First-principles data

* GaN (P63mc) with Sn on 2.08% of the Ga sites (9.2×10²⁰ cm⁻³), periodic array of neutral dopants, at the undoped r2SCAN lattice, no spin-orbit coupling: TASK on r²SCAN geometries (remark: the same calculation in HSE06 missed its lab check) calculated Eg(charged) − Eg(neutral) for the undoped host with as many extra electrons in jellium -0.034 eV, optical gap widening in a charged cell of the undoped host with as many extra electrons and a uniform positive background 1.285 eV, electron optical mass in the jellium-doped pure host at equal carrier density 0.405 mₑ, Drude plasma frequency of the pristine host with the same electron concentration and a uniform compensating background 1.76 eV
* R3m-phase InGaZnO4 doped on the In site at Hf/(Hf + In) = 25 at.% (3.1×10²¹ Hf atoms/cm³), layered Ga/Zn ordering, periodically repeated neutral impurities, r2SCAN lattice of the pure host crystal, spin-orbit coupling not included: LAK on r²SCAN geometries (remark: the same calculation in HSE06 missed its lab check) calculated Eg(charged) − Eg(neutral) for the undoped host with as many extra electrons in jellium 0.034 eV, optical gap widening in a charged cell of the undoped host with as many extra electrons and a uniform positive background 2.003 eV, electron optical mass in the jellium-doped pure host at equal carrier density 0.644 mₑ, Drude plasma frequency of the pristine host with the same electron concentration and a uniform compensating background 2.56 eV
* 2H-stacked WS2 (P63/mmc) in which phosphorus substitutes for 1.56% of the sulfur atoms (impurity density 5.7×10²⁰ cm⁻³), ordered uncharged dopants in a bulk layered crystal, r2SCAN+rVV10-optimized lattice of the undoped material, spin-orbit effects ignored: TASK on r²SCAN+rVV10 geometries (remark: the same calculation in HSE06 missed its lab check) calculated energy gap change of the dopant-free host with an equal number of holes in a homogeneous neutralizing background 0.004 eV, m*_opt (undoped host + jellium, same hole concentration) 0.740 mₑ, unscreened plasma energy of the undoped host at the same hole concentration with a jellium background 1.03 eV
* Si3Ge (P-4m2) with P on 0.694% of the Si sites (2.5×10²⁰ cm⁻³), ordered alloy, periodic array of neutral dopants, site beside 4 Si, at the undoped r2SCAN lattice, site symmetry -42m, no spin-orbit coupling: TASK on r²SCAN geometries (remark: the same calculation in HSE06 missed its lab check; another form is close in energy, and other methods may prefer it) calculated Eg(charged) − Eg(neutral) for the undoped host with as many extra electrons in jellium -0.010 eV
* InAs (F-43m) with Te on 3.12% of the As sites (5.6×10²⁰ cm⁻³), periodic array of neutral dopants, at the undoped r2SCAN+rVV10 lattice, no spin-orbit coupling: LAK on r²SCAN geometries (remark: the same calculation in HSE06 missed its lab check) calculated Eg(charged) − Eg(neutral) for the undoped host with as many extra electrons in jellium -0.007 eV
* bulk SiGe (F-43m) in which 3.12% of the silicon sites are occupied by boron (impurity density 7.3×10²⁰ cm⁻³), periodically doped ordered alloy, neutral impurities, r2SCAN cell parameters from before doping, excluding SOC: r²SCAN (remark: the same calculation in HSE06 missed its lab check) calculated energy gap change of the dopant-free host with an equal number of holes in a homogeneous neutralizing background 0.016 eV, m*_opt (undoped host + jellium, same hole concentration) 0.318 mₑ, unscreened plasma energy of the undoped host at the same hole concentration with a jellium background 1.78 eV
* bulk InP (F-43m) in which 3.7% of the phosphorus sites are occupied by selenium (impurity density 7.3×10²⁰ cm⁻³), without spin-orbit coupling, r2SCAN+rVV10 cell size and shape kept as before doping, periodically spaced neutral dopants: LAK on r²SCAN geometries (remark: the same calculation in HSE06 missed its lab check) calculated Eg(charged) − Eg(neutral) for the undoped host with as many extra electrons in jellium -0.006 eV
* bulk SiGe (F-43m) in which 3.12% of the germanium sites are occupied by aluminum (impurity density 7.3×10²⁰ cm⁻³), periodically doped ordered alloy, neutral impurities, r2SCAN cell parameters from before doping, excluding SOC: HSE06 on r²SCAN geometries (remark: this method missed its lab check) calculated energy gap change of the dopant-free host with an equal number of holes in a homogeneous neutralizing background -0.006 eV, m*_opt (undoped host + jellium, same hole concentration) 0.321 mₑ, unscreened plasma energy of the undoped host at the same hole concentration with a jellium background 1.77 eV
* bulk InAs (F-43m) in which 3.7% of the arsenic sites are occupied by germanium (impurity density 6.6×10²⁰ cm⁻³), without spin-orbit coupling, r2SCAN+rVV10 cell size and shape kept as before doping, periodically spaced neutral dopants: HSE06 on r²SCAN geometries (remark: this method missed its lab check) calculated energy gap change of the dopant-free host with an equal number of holes in a homogeneous neutralizing background -0.012 eV, optical bandgap increase of the undoped host with as many holes in a homogeneous neutralizing background 0.408 eV, m*_opt (undoped host + jellium, same hole concentration) 0.455 mₑ, unscreened plasma energy of the undoped host at the same hole concentration with a jellium background 1.41 eV
* SiGe (F-43m) with B on 6.25% of the Ge sites (1.5×10²¹ cm⁻³), ordered alloy, periodic array of neutral dopants, at the undoped r2SCAN lattice, no spin-orbit coupling: TASK on r²SCAN geometries (remark: the same calculation in HSE06 missed its lab check) calculated energy gap change of the dopant-free host with an equal number of holes in a homogeneous neutralizing background 0.035 eV, m*_opt (undoped host + jellium, same hole concentration) 0.322 mₑ, unscreened plasma energy of the undoped host at the same hole concentration with a jellium background 2.50 eV
* bulk SiGe (F-43m) in which 3.7% of the silicon sites are occupied by gallium (impurity density 8.7×10²⁰ cm⁻³), periodically doped ordered alloy, neutral impurities, r2SCAN cell parameters from before doping, excluding SOC: TASK on r²SCAN geometries (remark: the same calculation in HSE06 missed its lab check) calculated energy gap change of the dopant-free host with an equal number of holes in a homogeneous neutralizing background 0.021 eV, m*_opt (undoped host + jellium, same hole concentration) 0.302 mₑ, unscreened plasma energy of the undoped host at the same hole concentration with a jellium background 1.99 eV
* InAs (F-43m) with Be on 6.25% of the In sites (1.1×10²¹ cm⁻³), periodic array of neutral dopants, at the undoped r2SCAN+rVV10 lattice, no spin-orbit coupling: r²SCAN (remark: the same calculation in HSE06 missed its lab check) calculated energy gap change of the dopant-free host with an equal number of holes in a homogeneous neutralizing background 0.021 eV, optical bandgap increase of the undoped host with as many holes in a homogeneous neutralizing background 0.573 eV, m*_opt (undoped host + jellium, same hole concentration) 0.504 mₑ, unscreened plasma energy of the undoped host at the same hole concentration with a jellium background 1.74 eV
* β-Ga2O3 (C2/m) with Ta on 1.67% of the Ga sites (6.3×10²⁰ cm⁻³), periodic array of neutral dopants, site beside 6 O, at the undoped r2SCAN lattice, no spin-orbit coupling: r²SCAN (remark: the same calculation in HSE06 missed its lab check) calculated Eg(charged) − Eg(neutral) for the undoped host with as many extra electrons in jellium -0.008 eV, optical gap widening in a charged cell of the undoped host with as many extra electrons and a uniform positive background 0.840 eV, electron optical mass in the jellium-doped pure host at equal carrier density 0.389 mₑ, Drude plasma frequency of the pristine host with the same electron concentration and a uniform compensating background 1.50 eV
* nitrogen-doped 3C-SiC (F-43m) with [N_C] = 4.5×10²⁰ cm⁻³ (0.926% of that sublattice), periodically doped with neutral impurities, r2SCAN cell parameters from before doping, excluding SOC: r²SCAN (remark: the same calculation in HSE06 missed its lab check) calculated Eg(charged) − Eg(neutral) for the undoped host with as many extra electrons in jellium -0.004 eV, electron optical mass in the jellium-doped pure host at equal carrier density 0.326 mₑ, Drude plasma frequency of the pristine host with the same electron concentration and a uniform compensating background 1.38 eV
* R3m-phase InGaZnO4 doped on the Zn site at Ge/(Ge + Zn) = 11.1 at.% (1.4×10²¹ Ge atoms/cm³), layered Ga/Zn ordering, periodically repeated neutral impurities, r2SCAN lattice of the pure host crystal, spin-orbit coupling not included: r²SCAN (remark: the same calculation in HSE06 missed its lab check) calculated Eg(charged) − Eg(neutral) for the undoped host with as many extra electrons in jellium -0.001 eV, optical gap widening in a charged cell of the undoped host with as many extra electrons and a uniform positive background 1.893 eV, electron optical mass in the jellium-doped pure host at equal carrier density 0.633 mₑ, Drude plasma frequency of the pristine host with the same electron concentration and a uniform compensating background 2.44 eV
* Al-doped 3C-SiC (F-43m) with 6.25% of the Si sites substituted (3.0×10²¹ cm⁻³), periodically doped with neutral impurities, r2SCAN cell parameters from before doping, excluding SOC: HSE06 on r²SCAN geometries (remark: this method missed its lab check) calculated energy gap change of the dopant-free host with an equal number of holes in a homogeneous neutralizing background -0.011 eV, m*_opt (undoped host + jellium, same hole concentration) 0.692 mₑ, unscreened plasma energy of the undoped host at the same hole concentration with a jellium background 2.46 eV